{"compound": "monoclinic AlIn2Ga3N6 (aluminum indium gallium nitride)", "space_group": "Cm", "system": "ε_[100] = +0.5%, uniaxial", "method": "HSE06@PBE", "calculated direct gap Eg,dir [eV]": 2.039}
{"compound": "YAl3O6", "space_group": "C2/m", "system": "-1.2% biaxial strain in the (001) plane", "method": "HSE06@PBE", "calculated direct gap Eg,dir [eV]": 6.525}
{"compound": "K2Na2H4SeS3", "space_group": "Cm", "system": "+6.75% shear strain between [100] and [010]", "method": "HSE03", "calculated direct gap Eg,dir [eV]": 3.707}
{"compound": "rhombohedral MgCaOS", "space_group": "R3m", "system": "pressurized to 7.5 GPa", "method": "GW (G0W0 from PBEsol)", "calculated direct gap Eg,dir [eV]": 3.964}